1. Na2CeNiO4 (P4_122): r2SCAN+U (remark: the magnetic order is undecided) net moment 0.25 μB/atom
2. AcH2 (Fm-3m): DFT (r2SCAN) net moment 0.00 μB/atom